Relaxed structures from a DFT study of Mn on Ga's site at the Ga core of the perfect 60° dislocation in GaAs (F-43m)

They can include metastable forms and reference structures, such as a clean host or a free molecule. Learned potentials proposed many of the starting structures, and made any amorphous part.

The defect in the dipole's cell (As288Ga287Mn, charge -2, net moment 4 μB), relaxed in r2SCAN:
576
Lattice="18.9511 -19.7375 -0.8986 22.6495 19.7375 0.508 0 0 16.0337" pbc="T T T"
As 24.824 -0.434 -0.232
As 23.001 -3.712 0.01
Ga 18.332 -2.88 -0.004
Ga 25.304 -2.875 0.012
Ga 23.176 -6.175 0.137
As 16.096 -3.754 0.084
As 20.648 -16.863 0.21
Ga 23.025 -16.028 0.206
As 23.19 -13.561 0.234
Ga 25.554 -12.766 0.249
As 25.606 -10.276 0.226
Ga 20.924 -9.455 0.22
As 20.869 -6.995 0.16
As 27.959 -6.918 0.196
Ga 16.265 -6.194 0.222
As 30.347 -3.431 0.155
Ga 16.123 -16.039 0.268
As 16.276 -13.583 0.328
Ga 18.578 -12.744 0.265
As 18.621 -10.288 0.266
Ga 27.954 -9.433 0.263
Ga 30.305 -5.975 0.257
Ga 14.067 -9.481 0.387
As 14.009 -7.059 0.39
Ga 11.643 -3.019 0.415
As 11.137 -0.644 0.384
As 11.783 -10.289 0.515
Ga 32.933 -2.752 0.473
Ga 9.472 -6.37 0.622
As 7.16 -7.051 0.728
As 9.47 -3.988 0.745
As 40.439 -0.439 0.665
As 33.528 -0.315 0.724
Ga 35.929 0.436 0.679
As 36.467 2.866 0.84
Ga 5.168 -2.857 0.877
Ga 1.201 0.438 1.049
Ga 32.133 3.975 1.022
Ga 34.442 7.042 0.966
As 5.71 -0.441 1.073
Ga 8.134 0.332 1.068
As 8.823 2.744 1.136
As 32.127 6.364 1.072
As 29.9 3.112 1.167
As 11.317 6.006 1.248
Ga 29.813 10.279 1.168
Ga 11.359 3.455 1.268
Ga 13.653 6.933 1.326
Ga 27.563 7.073 1.251
As 13.658 9.453 1.268
As 27.521 9.494 1.264
Ga 16.006 10.275 1.35
Ga 25.33 13.588 1.344
Ga 25.454 3.734 1.415
As 18.407 6.15 1.408
As 25.315 6.182 1.357
Ga 20.714 6.98 1.406
As 20.671 9.441 1.377
Ga 22.974 10.279 1.354
As 23.028 12.736 1.382
As 16.068 12.756 1.351
Ga 18.425 13.56 1.399
As 25.504 16.04 1.421
As 14.445 -0.542 1.545
As 16.255 2.835 1.464
As 23.215 2.857 1.506
Ga 18.559 3.685 1.493
As 18.64 16.023 1.461
Ga 21.003 16.86 1.472
As 21.363 -0.442 1.747
Ga 16.674 0.387 1.667
Ga 23.622 0.416 1.73
As 28.28 -0.36 1.772
As 19.512 -3.718 2.023
As 26.605 -3.656 2.05
Ga 21.788 -2.884 1.984
Ga 30.288 0.885 2.041
Ga 14.929 -2.928 2.071
Ga 28.964 -2.774 2.095
Ga 19.536 -16.027 2.222
Ga 22.039 -12.737 2.239
As 22.092 -10.271 2.226
Ga 24.423 -9.454 2.22
As 17.417 -7.016 2.226
As 24.388 -6.979 2.155
Ga 19.695 -6.173 2.156
Ga 26.717 -6.134 2.176
As 17.203 -16.885 2.259
As 19.71 -13.567 2.262
Ga 15.178 -12.734 2.347
As 29.121 -10.314 2.288
Ga 17.48 -9.462 2.275
As 31.479 -6.881 2.298
As 15.196 -10.298 2.376
Ga 12.868 -6.265 2.412
Ga 33.861 -6.118 2.448
As 12.747 -3.852 2.399
Ga 10.637 -9.522 2.542
As 34.027 -3.637 2.511
As 10.611 -7.123 2.6
Ga 36.461 -2.867 2.569
As 36.985 -0.434 2.679
Ga 39.358 0.415 2.676
Ga 6.072 -6.208 2.756
Ga 8.46 -3.094 2.792
Ga 32.585 0.715 2.766
As 6.159 -3.777 2.856
Ga 35.461 3.78 2.863
As 35.538 6.207 2.947
As 2.276 -0.416 3.048
As 33.171 3.079 2.986
As 9.048 -0.728 3.095
Ga 4.651 0.435 3.077
As 5.206 2.862 3.106
Ga 7.653 3.621 3.136
Ga 30.992 7.117 3.099
Ga 28.767 3.902 3.186
As 7.761 6.112 3.159
As 28.714 6.312 3.241
Ga 10.141 6.897 3.232
As 30.962 9.519 3.152
As 12.671 2.707 3.31
Ga 12.491 10.331 3.254
Ga 26.394 10.304 3.285
As 26.426 12.74 3.331
Ga 13.146 0.238 3.428
As 26.602 2.907 3.426
Ga 14.99 3.64 3.425
As 14.88 6.124 3.354
As 21.885 6.156 3.414
Ga 17.209 6.965 3.399
Ga 24.165 7.001 3.365
As 17.183 9.439 3.362
As 24.114 9.452 3.35
Ga 19.511 10.262 3.382
As 19.575 12.727 3.399
Ga 21.902 13.562 3.397
Ga 24.436 16.888 3.444
As 19.769 2.855 3.521
Ga 22.045 3.699 3.496
As 22.106 16.02 3.464
As 17.898 -0.446 3.718
Ga 20.16 0.408 3.711
Ga 27.053 0.486 3.728
As 24.823 -0.435 3.776
As 23.014 -3.71 4.012
Ga 18.329 -2.881 4.003
Ga 25.325 -2.874 4.012
Ga 23.179 -6.173 4.143
As 16.094 -3.755 4.093
As 20.647 -16.862 4.218
Ga 23.024 -16.028 4.214
As 23.19 -13.561 4.242
As 25.607 -10.276 4.234
Ga 20.925 -9.455 4.228
As 20.871 -6.994 4.167
As 27.959 -6.919 4.206
Ga 16.263 -6.196 4.23
As 30.343 -3.436 4.181
Ga 16.122 -16.04 4.278
As 16.275 -13.584 4.336
Ga 25.554 -12.766 4.258
Ga 18.578 -12.744 4.274
As 18.621 -10.288 4.274
Ga 27.955 -9.435 4.274
Ga 30.307 -5.985 4.276
Ga 14.065 -9.484 4.395
As 14.008 -7.061 4.398
Ga 11.643 -3.018 4.424
As 11.137 -0.644 4.392
As 11.782 -10.293 4.522
Ga 32.886 -2.74 4.5
Ga 9.472 -6.37 4.631
As 7.16 -7.049 4.737
As 40.434 -0.438 4.673
As 33.517 -0.318 4.739
Ga 35.923 0.435 4.694
As 9.469 -3.987 4.754
As 36.464 2.864 4.848
Ga 5.171 -2.857 4.887
Ga 32.136 3.96 5.023
Ga 34.441 7.037 4.973
As 5.711 -0.441 5.083
Ga 8.133 0.332 5.076
Ga 1.199 0.438 5.057
As 8.823 2.743 5.145
As 32.128 6.353 5.076
As 29.899 3.107 5.175
Ga 29.811 10.281 5.178
Ga 11.359 3.454 5.276
As 11.317 6.004 5.257
Ga 13.653 6.929 5.336
Ga 27.562 7.072 5.263
As 13.659 9.447 5.28
As 27.521 9.493 5.275
Ga 25.454 3.733 5.426
As 18.409 6.146 5.416
As 25.315 6.181 5.367
Ga 20.714 6.978 5.414
As 20.672 9.439 5.386
Ga 16.005 10.272 5.356
Ga 22.976 10.277 5.363
As 23.031 12.734 5.391
As 16.067 12.757 5.359
Ga 18.426 13.556 5.406
Ga 25.332 13.587 5.352
As 25.508 16.038 5.431
As 16.254 2.835 5.472
As 23.215 2.856 5.516
Ga 18.559 3.682 5.501
As 18.63 16.02 5.468
Ga 21 16.861 5.477
As 14.444 -0.543 5.554
Ga 16.674 0.387 5.675
Ga 23.623 0.415 5.74
As 21.363 -0.443 5.755
As 28.278 -0.365 5.784
As 19.513 -3.718 6.027
Ga 21.789 -2.885 5.984
As 26.604 -3.657 6.06
Ga 14.929 -2.928 6.079
Ga 28.962 -2.777 6.129
Ga 30.284 0.882 6.053
Ga 19.534 -16.028 6.231
Ga 22.038 -12.737 6.247
As 22.091 -10.271 6.234
Ga 24.422 -9.454 6.229
As 17.416 -7.016 6.234
As 24.387 -6.979 6.163
Ga 19.694 -6.173 6.162
Ga 26.716 -6.135 6.187
As 17.201 -16.886 6.269
As 19.709 -13.568 6.27
As 29.12 -10.316 6.298
Ga 17.48 -9.463 6.283
As 31.478 -6.885 6.314
Ga 15.177 -12.735 6.356
As 15.196 -10.299 6.384
Ga 12.867 -6.266 6.42
As 12.747 -3.853 6.407
Ga 10.636 -9.524 6.55
Ga 33.86 -6.122 6.46
As 34.021 -3.641 6.502
As 10.611 -7.125 6.607
Ga 36.456 -2.868 6.579
As 36.978 -0.434 6.693
Ga 39.353 0.414 6.687
Ga 6.072 -6.207 6.766
Ga 8.46 -3.095 6.801
Ga 32.576 0.712 6.793
As 6.159 -3.776 6.866
Ga 35.46 3.779 6.875
As 33.17 3.076 6.995
As 35.537 6.205 6.955
As 9.048 -0.728 7.103
As 2.275 -0.417 7.055
Ga 4.649 0.435 7.085
As 5.206 2.862 7.114
Ga 7.653 3.62 7.144
Ga 30.992 7.113 7.103
Ga 28.772 3.894 7.201
As 7.761 6.111 7.168
Ga 10.14 6.895 7.24
As 30.962 9.516 7.158
As 12.671 2.706 7.318
As 28.716 6.306 7.25
Ga 12.491 10.327 7.265
Ga 26.393 10.304 7.294
As 26.425 12.741 7.341
Ga 13.146 0.237 7.437
As 26.604 2.904 7.436
Ga 14.99 3.638 7.434
As 14.88 6.122 7.364
As 21.884 6.155 7.424
Ga 17.21 6.962 7.406
Ga 24.164 7.001 7.375
As 17.184 9.436 7.367
As 24.114 9.452 7.36
Ga 19.511 10.262 7.39
As 19.575 12.726 7.407
Ga 21.902 13.562 7.404
Ga 24.435 16.887 7.449
As 19.769 2.855 7.531
Ga 22.045 3.698 7.505
As 22.105 16.02 7.469
As 17.897 -0.446 7.727
Ga 20.159 0.408 7.72
Ga 27.057 0.483 7.745
As 24.824 -0.434 7.785
As 23.001 -3.713 8.016
Ga 18.332 -2.881 8.01
Ga 25.305 -2.877 8.013
Ga 23.175 -6.176 8.15
As 16.096 -3.755 8.1
As 20.646 -16.864 8.226
Ga 23.023 -16.029 8.222
As 25.605 -10.278 8.243
Ga 20.924 -9.456 8.236
As 20.868 -6.996 8.174
As 27.957 -6.922 8.215
Ga 16.264 -6.195 8.238
As 30.337 -3.436 8.203
Ga 16.121 -16.041 8.288
As 16.275 -13.584 8.345
As 23.189 -13.562 8.25
Ga 25.553 -12.767 8.266
Ga 18.577 -12.745 8.282
As 18.62 -10.288 8.282
Ga 27.953 -9.436 8.284
Ga 30.303 -5.982 8.29
Ga 14.065 -9.483 8.403
As 14.009 -7.06 8.406
Ga 11.643 -3.019 8.433
As 11.138 -0.645 8.4
As 11.782 -10.292 8.53
Ga 32.919 -2.764 8.528
Ga 9.472 -6.371 8.64
As 7.16 -7.051 8.745
As 40.433 -0.439 8.68
Ga 35.916 0.434 8.714
As 9.47 -3.988 8.763
As 33.512 -0.323 8.761
Ga 5.169 -2.857 8.896
As 36.464 2.864 8.858
Ga 32.132 3.963 9.029
Ga 34.44 7.037 8.981
As 5.71 -0.441 9.091
Ga 8.133 0.331 9.084
Ga 1.197 0.437 9.065
As 32.126 6.355 9.082
As 8.823 2.742 9.153
As 29.905 3.086 9.186
Ga 29.812 10.279 9.185
Ga 11.359 3.453 9.284
As 11.316 6.003 9.265
Ga 13.652 6.929 9.344
Ga 27.563 7.073 9.27
As 13.658 9.446 9.29
As 27.521 9.493 9.282
Ga 25.454 3.733 9.434
As 18.407 6.15 9.427
As 25.315 6.182 9.375
Ga 20.713 6.98 9.423
As 20.67 9.441 9.396
Ga 16.007 10.268 9.36
Ga 22.974 10.279 9.372
As 16.07 12.746 9.362
As 23.028 12.735 9.4
Ga 18.424 13.559 9.412
Ga 25.33 13.588 9.361
As 25.504 16.039 9.44
As 16.255 2.835 9.482
As 23.215 2.856 9.524
Ga 18.558 3.685 9.511
As 18.633 16.021 9.475
Ga 20.998 16.859 9.481
As 14.444 -0.543 9.563
Ga 16.674 0.387 9.684
Ga 23.622 0.414 9.749
As 21.363 -0.443 9.764
As 28.285 -0.37 9.794
As 19.513 -3.718 10.036
Ga 21.789 -2.885 9.995
As 26.564 -3.667 10.053
Ga 14.93 -2.928 10.088
Ga 28.905 -2.806 10.131
Ga 30.305 0.864 10.096
Ga 19.533 -16.03 10.239
As 22.087 -10.274 10.242
Ga 24.418 -9.459 10.236
As 17.417 -7.015 10.242
As 24.377 -6.986 10.17
Ga 19.694 -6.173 10.171
Ga 26.704 -6.144 10.192
As 17.202 -16.889 10.277
As 19.708 -13.569 10.279
Ga 22.036 -12.74 10.255
As 29.12 -10.316 10.306
Ga 17.48 -9.462 10.291
As 31.481 -6.877 10.323
Ga 15.179 -12.732 10.364
As 15.197 -10.297 10.392
Ga 12.868 -6.266 10.429
As 12.748 -3.853 10.416
Ga 33.87 -6.095 10.45
As 34.018 -3.643 10.536
Ga 10.637 -9.524 10.558
As 10.612 -7.125 10.616
Ga 36.424 -2.88 10.576
As 36.977 -0.44 10.706
Ga 39.345 0.409 10.693
Ga 6.072 -6.208 10.774
Ga 8.46 -3.095 10.809
Ga 32.608 0.715 10.841
As 6.159 -3.777 10.874
Ga 35.461 3.784 10.884
As 33.17 3.09 10.998
As 35.538 6.21 10.963
As 9.049 -0.728 11.111
As 2.274 -0.417 11.063
Ga 4.649 0.435 11.093
As 5.205 2.861 11.122
Ga 30.993 7.113 11.111
Ga 7.652 3.62 11.153
Ga 28.774 3.894 11.201
As 7.761 6.111 11.176
Ga 10.14 6.896 11.248
As 30.963 9.515 11.166
As 12.671 2.707 11.326
As 28.716 6.306 11.256
Ga 12.49 10.338 11.272
Ga 26.393 10.305 11.302
As 26.425 12.741 11.349
Ga 13.145 0.238 11.445
As 26.605 2.906 11.443
Ga 14.99 3.64 11.443
As 14.88 6.125 11.373
As 21.884 6.156 11.432
Ga 17.208 6.969 11.417
Ga 24.164 7.002 11.382
As 17.18 9.444 11.379
As 24.113 9.453 11.368
Ga 19.508 10.266 11.399
As 19.571 12.73 11.416
Ga 21.897 13.564 11.413
As 19.769 2.855 11.539
Ga 22.045 3.699 11.513
As 22.098 16.022 11.479
Ga 24.429 16.888 11.459
As 17.897 -0.446 11.735
Ga 20.159 0.408 11.729
Ga 27.057 0.485 11.745
As 24.825 -0.434 11.794
As 23.002 -3.712 12.029
Ga 18.332 -2.88 12.02
Ga 25.308 -2.877 12.028
As 16.097 -3.754 12.109
As 20.646 -16.864 12.234
Ga 23.022 -16.03 12.231
Ga 20.924 -9.455 12.245
As 20.868 -6.995 12.184
As 27.938 -6.939 12.222
Ga 16.265 -6.195 12.247
Ga 23.175 -6.175 12.16
As 30.236 -3.458 12.168
Ga 16.129 -16.032 12.296
As 23.187 -13.564 12.259
Ga 25.55 -12.771 12.274
Ga 18.58 -12.742 12.291
As 18.621 -10.286 12.291
As 25.599 -10.284 12.251
Ga 27.943 -9.445 12.29
Ga 30.264 -5.976 12.28
As 16.279 -13.578 12.353
Ga 14.066 -9.482 12.412
As 14.009 -7.06 12.415
Ga 11.643 -3.019 12.441
As 11.137 -0.644 12.411
As 11.783 -10.291 12.539
Mn 32.738 -2.715 12.512
Ga 9.473 -6.371 12.648
As 40.432 -0.44 12.687
Ga 35.925 0.469 12.721
As 7.16 -7.051 12.753
As 9.47 -3.988 12.771
As 33.589 -0.312 12.79
Ga 5.168 -2.857 12.903
As 36.477 2.884 12.869
Ga 32.136 3.964 13.039
Ga 34.441 7.039 12.99
As 5.711 -0.441 13.098
Ga 8.134 0.332 13.092
Ga 1.196 0.437 13.072
As 32.128 6.357 13.092
As 8.823 2.743 13.161
As 29.903 3.097 13.191
Ga 29.813 10.279 13.193
Ga 11.359 3.456 13.293
As 11.317 6.006 13.274
Ga 27.564 7.072 13.276
As 13.659 9.453 13.297
As 27.522 9.493 13.29
Ga 25.455 3.734 13.44
As 18.407 6.151 13.434
As 25.316 6.182 13.382
Ga 13.652 6.935 13.353
Ga 20.713 6.982 13.431
As 20.669 9.443 13.403
Ga 16.003 10.289 13.374
Ga 22.973 10.28 13.379
As 23.027 12.736 13.407
As 16.059 12.77 13.376
Ga 18.417 13.565 13.422
Ga 25.329 13.588 13.369
As 25.503 16.04 13.447
As 16.255 2.835 13.489
As 23.215 2.856 13.532
Ga 18.558 3.686 13.518
As 18.616 16.027 13.482
Ga 20.984 16.86 13.492
As 14.444 -0.542 13.571
Ga 16.674 0.387 13.692
As 21.363 -0.442 13.773
As 28.287 -0.364 13.796
Ga 23.622 0.415 13.756
As 19.513 -3.718 14.046
Ga 21.789 -2.884 14.006
As 26.565 -3.664 14.086
Ga 14.93 -2.928 14.096
Ga 28.91 -2.797 14.116
Ga 30.31 0.868 14.073
Ga 19.536 -16.028 14.248
Ga 24.418 -9.458 14.246
As 24.379 -6.984 14.181
Ga 19.695 -6.172 14.181
Ga 26.706 -6.141 14.203
As 17.205 -16.887 14.285
As 19.709 -13.568 14.287
Ga 22.037 -12.739 14.265
As 22.088 -10.273 14.251
As 29.122 -10.312 14.313
Ga 17.481 -9.461 14.301
As 17.417 -7.014 14.251
As 31.482 -6.864 14.314
Ga 15.18 -12.73 14.373
As 15.198 -10.295 14.401
Ga 12.868 -6.265 14.437
As 12.748 -3.853 14.424
Ga 33.87 -6.075 14.485
As 34.039 -3.611 14.504
Ga 10.637 -9.523 14.567
As 10.612 -7.124 14.624
Ga 36.439 -2.875 14.607
As 36.993 -0.437 14.702
Ga 39.356 0.412 14.704
Ga 6.072 -6.208 14.782
Ga 8.459 -3.095 14.818
Ga 32.623 0.742 14.78
As 6.158 -3.777 14.881
Ga 35.463 3.79 14.893
As 33.169 3.105 15.022
As 35.54 6.214 14.974
As 9.048 -0.728 15.12
As 2.274 -0.417 15.071
Ga 4.649 0.435 15.101
As 5.206 2.862 15.131
Ga 30.993 7.113 15.12
Ga 7.653 3.621 15.161
Ga 28.771 3.898 15.207
As 7.762 6.112 15.184
As 30.963 9.516 15.175
As 12.672 2.708 15.335
As 28.716 6.309 15.264
Ga 10.142 6.899 15.257
Ga 12.491 10.347 15.277
Ga 26.393 10.305 15.309
As 14.88 6.125 15.38
As 21.885 6.157 15.44
Ga 17.208 6.97 15.423
Ga 24.164 7.003 15.39
As 17.18 9.445 15.385
As 24.113 9.453 15.376
Ga 19.508 10.267 15.407
As 19.571 12.731 15.422
As 26.425 12.741 15.356
Ga 21.898 13.565 15.421
Ga 13.146 0.238 15.454
As 19.769 2.856 15.547
As 26.604 2.907 15.45
Ga 14.99 3.64 15.451
Ga 22.045 3.7 15.52
As 22.098 16.023 15.484
Ga 24.43 16.888 15.466
As 17.897 -0.446 15.744
Ga 20.159 0.409 15.737
Ga 27.056 0.486 15.746
